Calculated properties

the gas-phase dissociative ionization e⁻ + RuHCl2 → RuCl2 + H⁺ + 2 e⁻ by PBE0-D3(BJ)//ωB97X-D3(BJ) (remark: not checked against measurements) => thermochemical threshold energy at 0 K 15.88 eV
the gas-phase ion-pair formation e⁻ + CF3OCH3 → CH3OCF2⁺ + F⁻ + e⁻, parent molecule: methyl trifluoromethyl ether by ωB97M-V//ωB97X-D3(BJ) (remark: not checked against measurements) => thermochemical threshold energy at 0 K 9.28 eV
appearance of F⁺ from gaseous TeHF under electron impact (co-products: TeH + 2 e⁻) by CCSD(T)//ωB97X-D3(BJ) (remark: not checked against measurements) => thermochemical threshold energy at 0 K 20.73 eV
gas-phase ion-pair formation e⁻ + HfCl3(OSiMe3) → HfCl3⁻ + OSiMe3⁺ (rearranged) + e⁻ by ωB97M-V//ωB97X-D3(BJ) (remark: not checked against measurements) => thermochemical threshold energy at 0 K 10.80 eV
gas-phase dissociative ionization e⁻ + CH2OMe → OCH3 + CH2⁺ + 2 e⁻, parent molecule: methoxymethyl radical by r2SCAN-D4//ωB97X-D3(BJ) (remark: not checked against measurements) => thermochemical threshold energy at 0 K 14.50 eV
the gas-phase dissociative ionization e⁻ + TaMeCl3 → TaMeCl2⁺ + Cl + 2 e⁻ by B2GP-PLYP-D3(BJ)//ωB97X-D3(BJ) (remark: not checked against measurements) => thermochemical threshold energy at 0 K 11.75 eV
Cl⁻ production by DEA to gas-phase PtCl₂(CO) with PtCl(CO) as the neutral fragment by B2GP-PLYP-D3(BJ)//ωB97X-D3(BJ) (remark: not checked against measurements) => thermochemical threshold energy at 0 K -0.97 eV
gas-phase dissociative ionization e⁻ + Ge(vinyl)4 → Ge(vinyl)3 + C2H3⁺ + 2 e⁻ by ωB97M-V//ωB97X-D3(BJ) (remark: not checked against measurements) => thermochemical threshold energy at 0 K 12.12 eV
H⁻ production by DEA to gas-phase BH₃(NH₃) with BH₂(NH₃) as the neutral fragment by r2SCAN-D4//ωB97X-D3(BJ) (remark: not checked against measurements) => thermochemical threshold energy at 0 K 3.43 eV
electron ionization of gaseous CF₃CHO with neutral loss of CF₃ to leave HCO⁺ and 2 free electrons, parent molecule: trifluoroacetaldehyde by B2GP-PLYP-D3(BJ)//ωB97X-D3(BJ) (remark: this method's mean absolute error is over its lab check's limit) => thermochemical threshold energy at 0 K 11.57 eV
appearance of H⁺ from gaseous GeH(CF₃) under electron impact (co-products: Ge(CF₃) + 2 e⁻) by B2GP-PLYP-D3(BJ)//ωB97X-D3(BJ) (remark: not checked against measurements) => thermochemical threshold energy at 0 K 16.43 eV
gas-phase dissociative ionization e⁻ + TiCl3(NEtMe) → TiCl2(NEtMe) + Cl⁺ + 2 e⁻ by ωB97M-V//ωB97X-D3(BJ) (remark: not checked against measurements) => thermochemical threshold energy at 0 K 16.96 eV
electron ionization of gaseous Mo(CO)(N₂) with neutral loss of Mo(N₂) to leave CO⁺ and 2 free electrons by ωB97M-V//ωB97X-D3(BJ) (remark: not checked against measurements; a ground state's spin is unsure; a ligand is only loosely held, with no true bond) => thermochemical threshold energy at 0 K 15.18 eV
gas-phase dissociative ionization e⁻ + InH2(OiPr) → InH(OiPr) + H⁺ + 2 e⁻ by PBE0-D3(BJ)//ωB97X-D3(BJ) (remark: not checked against measurements) => thermochemical threshold energy at 0 K 16.42 eV
the gas-phase dissociative electron attachment e⁻ + ZrCl(NH2)3 → Zr(NH2)3⁻ + Cl by PBE0-D3(BJ)//ωB97X-D3(BJ) (remark: not checked against measurements) => thermochemical threshold energy at 0 K 5.14 eV
Cl⁻ production by DEA to gas-phase TiFCl₂ with TiFCl as the neutral fragment by PBE0-D3(BJ)//ωB97X-D3(BJ) (remark: not checked against measurements) => thermochemical threshold energy at 0 K 1.13 eV
gas-phase dissociative electron attachment e⁻ + Al(CH2Ph)Cl2 → Al(CH2Ph)Cl⁻ + Cl by r2SCAN-D4//ωB97X-D3(BJ) (remark: not checked against measurements) => thermochemical threshold energy at 0 K 3.31 eV
neutral loss of OH on electron ionization of gaseous CuF(OH) (products: CuF⁺ + OH + 2 e⁻) by B2GP-PLYP-D3(BJ)//ωB97X-D3(BJ) (remark: not checked against measurements) => thermochemical threshold energy at 0 K 13.16 eV
formation of the TaCl₄⁺/SiH₃O⁻ ion pair in electron collisions with free TaCl₄(OSiH₃) molecules by B2GP-PLYP-D3(BJ)//ωB97X-D3(BJ) (remark: not checked against measurements) => thermochemical threshold energy at 0 K 8.77 eV
appearance of F⁺ from gaseous HfF₃(NH₂) under electron impact (co-products: HfF₂(NH₂) + 2 e⁻) by PBE0-D3(BJ)//ωB97X-D3(BJ) (remark: not checked against measurements) => thermochemical threshold energy at 0 K 24.17 eV
gas-phase EI fragmentation Mn(CO) + e⁻ → [CO]⁺ + Mn + 2e⁻ by ωB97M-V//ωB97X-D3(BJ) (remark: not checked against measurements) => thermochemical threshold energy at 0 K 14.22 eV
gas-phase DEA pathway of BF(NH₂)₂ with BF(NH₂)⁻ as the ionic fragment and NH₂ as the neutral fragment by r2SCAN-D4//ωB97X-D3(BJ) (remark: not checked against measurements) => thermochemical threshold energy at 0 K 5.03 eV
gas-phase DEA reaction NbFCl + e⁻ → NbF⁻ + Cl by CCSD(T)//ωB97X-D3(BJ) (remark: not checked against measurements; a ground state's spin is unsure) => thermochemical threshold energy at 0 K 4.14 eV
appearance of H⁺ from gaseous ScHCl₂ under electron impact (co-products: ScCl₂ + 2 e⁻) by r2SCAN-D4//ωB97X-D3(BJ) (remark: not checked against measurements) => thermochemical threshold energy at 0 K 16.58 eV
I⁻ + MoI⁺ ion-pair channel of gas-phase MoI₂ under electron impact by r2SCAN-D4//ωB97X-D3(BJ) (remark: not checked against measurements) => thermochemical threshold energy at 0 K 7.45 eV
gas-phase DEA reaction WH₂Cl₃ + e⁻ → WH₂Cl₂⁻ + Cl by r2SCAN-D4//ωB97X-D3(BJ) (remark: not checked against measurements; a structure keeps a stray imaginary mode) => thermochemical threshold energy at 0 K 2.02 eV
gas-phase dissociative electron attachment e⁻ + SiMe3(NHSiMe3) → SiMe3 + NHSiMe3⁻ by PBE0-D3(BJ)//ωB97X-D3(BJ) (remark: not checked against measurements) => thermochemical threshold energy at 0 K 3.11 eV
formation of the Ta(SH)⁺/SH⁻ ion pair in electron collisions with free Ta(SH)₂ molecules by CCSD(T)//ωB97X-D3(BJ) (remark: not checked against measurements; a ground state's spin is unsure) => thermochemical threshold energy at 0 K 8.96 eV
OH⁻ formation from GeCl₂(OH)₂ by gas-phase DEA with loss of neutral GeCl₂(OH) by ωB97M-V//ωB97X-D3(BJ) (remark: not checked against measurements) => thermochemical threshold energy at 0 K 2.50 eV
gas-phase DEA pathway of SiH₂(NCO) with SiH₂⁻ as the ionic fragment and NCO as the neutral fragment by PBE0-D3(BJ)//ωB97X-D3(BJ) (remark: not checked against measurements) => thermochemical threshold energy at 0 K 2.94 eV
gas-phase dissociative ionization e⁻ + GeMeBr → GeMe + Br⁺ + 2 e⁻ by ωB97M-V//ωB97X-D3(BJ) (remark: not checked against measurements) => thermochemical threshold energy at 0 K 15.21 eV
the gas-phase dissociative electron attachment e⁻ + ScCl2(OEt) → ScCl(OEt)⁻ + Cl by PBE0-D3(BJ)//ωB97X-D3(BJ) (remark: not checked against measurements) => thermochemical threshold energy at 0 K 4.33 eV